Simulation summary

Compound  Space group  System  Theory  Remark  Result
A15 Ti3Ir  Pm-3n  Li substituting for Ti, 1 in 24  DFT-HSE06  doubtful: the cell isn't fully relaxed  density of states within about 0.4 eV of the Fermi level 0.847 states/eV per atom
CaAu2In  P6_3/mmc  Ga at the In position (Ga_In), 1 in 8  BEEF-vdW  -  density of states within about 0.4 eV of the Fermi level 0.433 states/eV per atom
Zr6NiCl15  Im-3m  -  DFT-PBEsol  -  density of states within about 0.4 eV of the Fermi level 0.352 states/eV per atom
YIrSi3  I4mm  Ge at the Si position (Ge_Si) (5-fold site), 1 in 15  DFT-r2SCAN  -  density of states within about 0.4 eV of the Fermi level 0.266 states/eV per atom
Nb5Cu4Si4  I4/m  Pb substituting for Si, 1 in 12  DFT-r2SCAN  -  density of states within about 0.4 eV of the Fermi level 0.326 states/eV per atom
La2Ir4CuAs3  P-4m2  -  HISS  -  density of states within about 0.4 eV of the Fermi level 0.232 states/eV per atom
Zr4Pt8S12AsSe11  P3m1  -  rev-vdW-DF2  -  density of states within about 0.4 eV of the Fermi level 0.161 states/eV per atom
Pt5PbSi  P4/mmm  -  optPBE-vdW  -  density of states within about 0.4 eV of the Fermi level 0.257 states/eV per atom
Sc4GaN3  P6_3/mmc  -  DFT-PBEsol  -  density of states within about 0.4 eV of the Fermi level 0.250 states/eV per atom
TaMoNiAl  F-43m  -  DFT-HSE06  doubtful: the average over energy may be far from the value at the Fermi level itself, and can even change the other way  density of states within about 0.4 eV of the Fermi level 0.204 states/eV per atom
AgCu  P4mm  Au substituting for Ag (site 2 of 5), 1 in 20  DFT-PBEsol  -  density of states within about 0.4 eV of the Fermi level 0.284 states/eV per atom
Cd2SSe  Pmmn  -  DFT-PBEsol  -  density of states within about 0.4 eV of the Fermi level 0.272 states/eV per atom
BaIr2Sn2  Cmme  Al substituting for Sn (4-fold site), 1 in 12  vdW-DF-cx  -  density of states within about 0.4 eV of the Fermi level 0.575 states/eV per atom
KNa2CrO4  I-42m  Ba at the K position (Ba_K), 1 in 4  AM05  -  density of states within about 0.4 eV of the Fermi level 0.329 states/eV per atom; spin polarisation near the Fermi level 99.50 %; net spin moment of the cell 4.999 μB; largest spin moment on one atom 1.129 μB
Ta5Ru6Cu  Immm  -  DFT-HSE06  -  density of states within about 0.4 eV of the Fermi level 0.500 states/eV per atom
Mg4Pd3Au  R-3m  neutral antisite Pd on the Au sublattice (Pd_Au), 32-atom cell  HISS  -  density of states within about 0.4 eV of the Fermi level 0.283 states/eV per atom